DFT results

[LAK on r2SCAN geometries] amorphous In-Ga mixed oxide with a molar In-to-Ga ratio of 1:5, Ga atom (neighbours O at 1.81, 1.88, 1.90 and 1.91 Å; H at 2.17 Å; nearest metal Ga at 2.90 Å; 2.17 Å from the defect) at interstitial H (charge 0; as H on metal; nearest metals Ga at 2.1 Å, Ga at 2.2 Å, Ga at 2.9 Å, Ga at 2.9 Å and In at 3.1 Å) (remark: a learned potential made the glass; the structure isn't a minimum in HSE06; this form is never the stable one in HSE06): net s spin on the atom (in its PAW sphere) = -0.005 electrons, net p spin on the atom (in its PAW sphere) = -0.004 electrons, net d spin on the atom (in its PAW sphere) = 0.008 electrons
[r2SCAN+rVV10] cation–anion codoped Pca2₁ ZrO2 (Al on 3.12% of cation sites, F on 1.56% of anion sites), cell and ions relaxed to zero stress, single Zr31AlO63F SQS cell (remark: not checked against measurements): lattice constant a = 5.275 Å, lattice constant b = 5.049 Å, lattice constant c = 5.080 Å
[r2SCAN on HSE06 geometries] 4H-CSi (P6_3mc), magnesium at the silicon position (Mg_{Si}), 4H polytype, charge -1, spin 1/2, on the quasi-cubic site of Si, about Cs symmetry, nucleus: Si with 4 C at 1.86 to 1.89 Å, 1.86 Å from the atom with the most spin (remark: the isotropic part lacks core polarization): isotropic ²⁹Si hyperfine coupling a = 24.4 MHz, axial ²⁹Si hyperfine coupling b (A∥ = a + 2b) = 0.30 MHz
[r2SCAN-D4//ωB97X-D3(BJ)] gas-phase dissociative electron attachment e⁻ + Zr(OMe)3 → Zr(OMe)2 + OCH3⁻ (remark: not checked against measurements; a ground state's spin is unsure): thermochemical threshold energy at 0 K = 3.65 eV
[r2SCAN meta-GGA] monoclinic ZrO2 (P21/c), C on O's site next to F on O's site, charge -1, on the O site with 4 Zr at 2.15 to 2.27 Å and the O site with 3 Zr at 2.05 to 2.16 Å, atom: C with 4 Zr at 2.12 to 2.16 Å, 1 F at 2.61 Å and 2 O at 2.70 to 2.74 Å, part of the defect: Bader charge of C (ground state) = -1.80 e
[r2SCAN meta-GGA] InP (F-43m), substitutional Ga on the P site at a perfect screw dislocation, Burgers vector 1/2⟨110⟩, line along ⟨110⟩, core structure: glide set, reconstructed with a double period, one defect per 16.7 Å of line (remark: not checked against measurements): transition level above the bulk valence band (0/-1, at the core) = 0.86 eV, transition level above the bulk valence band (+1/0, in the bulk) = 0.26 eV, transition level above the bulk valence band (0/-1, in the bulk) = 0.54 eV, transition level above the bulk valence band (-1/-2, in the bulk) = 0.87 eV
[optB88-vdW//rev-vdW-DF2] CH3NC(CH3)NCH2 adsorbed on Ir(111) (remark: the same calculation in rev-vdW-DF2 missed its lab check): adsorption energy (negative if bound) = -3.23 eV, formation energy (against CH4(g), NH3(g) and H2(g)) = 2.80 eV
[r2SCAN-D4//ωB97X-D3(BJ)] gas-phase ion-pair formation e⁻ + nBuNH2 → NH2CH2CH2⁺ (rearranged) + C2H5⁻ + e⁻, parent molecule: butylamine (remark: not checked against measurements): thermochemical threshold energy at 0 K = 9.11 eV
[PBE0-D3(BJ)//ωB97X-D3(BJ)] the gas-phase dissociative electron attachment e⁻ + VO(OiPr) → V(OiPr)⁻ + O (remark: not checked against measurements): thermochemical threshold energy at 0 K = 5.61 eV
[r2SCAN+SOC + Boltzmann transport with a constant mean free path] LiIrB (Fddd), r2SCAN structure, axes a < b < c (remark: the same calculation in r2SCAN missed its lab check): ordinary weak-field Hall coefficient at 295 K (negative if electron-like) (field along a) = 31.2 ×10⁻¹⁰ m³/C, ordinary weak-field Hall coefficient at 295 K (negative if electron-like) (field along b) = 21.3 ×10⁻¹⁰ m³/C, ordinary weak-field Hall coefficient at 295 K (negative if electron-like) (field along c) = -23.2 ×10⁻¹⁰ m³/C, ordinary weak-field Hall coefficient at 295 K (negative if electron-like) (averaged over directions) = 9.75 ×10⁻¹⁰ m³/C
[PBE0-D3(BJ)] gas-phase reaction IrI2 → IrI + I (remark: not checked against measurements; spin-orbit coupling is treated only roughly): bond dissociation enthalpy at 298 K = 286.8 kJ/mol, reaction entropy at 298 K and 1 bar = 131 J/(mol K)
[CCSD(T)//ωB97X-D3(BJ)] the gas-phase dissociative ionization e⁻ + AlMe2(SMe) → AlMe(SMe)⁺ + CH3 + 2 e⁻ (remark: not checked against measurements): thermochemical threshold energy at 0 K = 10.02 eV
[B2GP-PLYP-D3(BJ)//ωB97X-D3(BJ)] the gas-phase dissociative ionization e⁻ + TaOCl → TaCl + O⁺ + 2 e⁻ (remark: not checked against measurements; a ground state's spin is unsure; lacks the spin-orbit correction; spin-contaminated): thermochemical threshold energy at 0 K = 22.06 eV
[r2SCAN meta-GGA] α-quartz SiO2 (P3221), C on Si's site next to interstitial Cu, charge +1 (remark: such values missed their lab check): initial-state Si 2p binding-energy shift from the perfect crystal (mean over 2 atoms 3.6 Å from the defect's centre) = 1.08 eV, initial-state Si 2p binding-energy shift from the perfect crystal (mean over 2 atoms 3.7 Å from the defect's centre) = 0.94 eV, initial-state Si 2p binding-energy shift from the perfect crystal (one atom 4.1 Å from the defect's centre) = 1.26 eV
[scalar-relativistic r2SCAN] isolated system of one neutral argon atom and one neutral zirconium atom, lowest-lying state found, unrestricted orbitals (remark: spin-contaminated, so the true ground state's may differ): net number of unpaired spins (0.35 Å apart) = 2, net number of unpaired spins (1.2 Å apart) = 0.00, net number of unpaired spins (1.3 Å apart) = 0.00, net number of unpaired spins (1.4 Å apart) = 0.00, net number of unpaired spins (1.5 Å apart) = 0.00, net number of unpaired spins (1.6 Å apart) = 2
[DD-r2SCAN] beta-Ga2O3 (C2/m), vacancy of O next to interstitial H, on the O site with 3 Ga neighbours at a mean 1.91 Å, net spin 1 μB at charge +2 and 0 μB at charge +1, in a metastable form at charge +1 (remark: one charge is never the lowest (negative U); the pair isn't bound at some charges; the host also self-traps holes; such values missed their lab check): vertical emission energy if radiative (hole capture at charge +1) = 1.62 eV, vertical photoionization energy (hole release from charge +2) = 4.33 eV